Calculated properties

Within r²SCAN, MoNbW4(100) surface (space group C2/m, no. 12) (3.9-Å-thick slab) is found to have an average nearest-neighbor distance of 2.480 Å, a geometric slab thickness excluding atomic radii of 2.292 Å and a shortest interatomic distance d_min of 2.359 Å.
Within GGA-PBEsol, N3NbTiZr(010) surface (space group C2/c, no. 15) (9.3-Å-thick slab) is found to have a work function of 3.10 eV.